amorphous HfO2 with 6.7 OH per nm², reaction [C6H6N]* + ZrCl4 → Cl* + [C6H6N]ZrCl3 at a full inhibitor layer of aniline (bound by aniline + OH* → C6H6N* + H2O; 4.2 per nm²), less one molecule per cell,, 1.19 nm² cell, gas at 10 Pa by transition-state theory on rev-vdW-DF2//r²SCAN+rVV10 (remark: not checked against measurements; from a constrained structure, not a true saddle; in the adsorbed product the ligand only bridges to the surface; one patch of a glass that a learned potential made; the constraint may raise the top; the products lie above the transition state; with estimated vibrations) -> log10 of the net rate per site in s⁻¹, ignoring competing reactions (150 °C) -1.3, log10 of the net rate per site in s⁻¹, ignoring competing reactions (250 °C) -0.1, log10 of the net rate per site in s⁻¹, ignoring competing reactions (350 °C) -0.3
clean (100) surface of TiN, reaction HfCl4 → HfCl3* + Cl* at a full inhibitor layer of butanal (bound by butanal → C4H7O* + ½ H2; 5.6 per nm²), less one molecule per cell,, 1.78 nm² cell, gas at 10 Pa by transition-state theory on r²SCAN+rVV10 (remark: not checked against measurements; from a constrained structure, not a true saddle; other bonds change too; the top may be a constrained point on the way into the layer; with estimated vibrations) -> log10 of the net rate per site in s⁻¹, ignoring competing reactions (150 °C) -3.6, log10 of the net rate per site in s⁻¹, ignoring competing reactions (250 °C) -3.0, log10 of the net rate per site in s⁻¹, ignoring competing reactions (350 °C) -2.6